Computed values

Q: What does r²SCAN+rVV10 give for a top Sn atom (originally bonded to 6 F) carrying 1 NH2 (the surface has 1 F fewer) on SnF4 (001) surface (1.65 nm² cell)?
A: The Sn Bader charge is 2.76 e, the overall QTAIM (Bader) charge of the ligands is -0.41 e, the outward shift of the Sn atom is 0.05 Å, the shortest tin–surface bond length is 2.05 Å and the number of remaining Sn–surface bonds is 3.

Task: estimate the r²SCAN+rVV10 result for a top Sn atom (originally bonded to 5 O and 1 F) carrying 1 OiPr (the surface has 1 F fewer) on fluorinated rutile SnO2(110), with 9.3 F per nm² (1.29 nm² cell) (remark: a state may be metastable; sensitive to the slab's thickness).
Answer: Sn Bader charge 2.57 e, overall QTAIM (Bader) charge of the ligands -0.52 e, outward shift of the Sn atom 0.06 Å, shortest tin–surface bond length 2.10 Å and number of remaining Sn–surface bonds 5

Task: estimate the r²SCAN result for a tin atom occupying a lanthanum lattice site in bixbyite lanthanum oxide (on the 8a site with 6 O neighbours at a mean 2.45 Å).
Answer: Bader charge of the Sn atom in charge state +1 2.49 e, Bader charge of the Sn atom in charge state -1 1.32 e and Bader charge of the Sn atom in charge state -3 0.20 e